Simulation summary

formula; system; method; remark; isotropic hyperfine constant a(²⁹Si) [MHz]; anisotropic HF interaction constant b for ²⁹Si (defined by A∥ = a + 2b) [MHz]
Si; interstitial vanadium atom, charge +1, spin 2, about D2d symmetry, nucleus: Si with 4 Si at 2.35 to 2.41 Å and 1 V at 2.74 Å, 2.74 Å from the atom with the most spin, mean of 4 alike; HSE06; "the ground state is unsure; the isotropic part lacks core polarization"; 5.45; -2.18
4H-CSi; B–B complex (B_Si–B_Si), 4H polytype, charge -1, spin 1/2, on the hexagonal site of Si and the hexagonal site of Si, about C1 symmetry, nucleus: Si with 4 C at 1.87 to 1.90 Å, 1.87 Å from the atom with the most spin, mean of 2 alike; r2SCAN on HSE06 geometries; the isotropic part lacks core polarization; 27.0; 0.84